Simulation summary

* DyOsB4 (space group Pbam): r2SCAN volume 10.2 Å³/atom
* TaV2W2Si10 (space group I4/mmm): r2SCAN volume 13.3 Å³/atom
* BaAgInGe2 (space group I-4m2): r2SCAN volume 24.6 Å³/atom
* FrAsSe3 (space group P21): r2SCAN+rVV10 volume 34.3 Å³/atom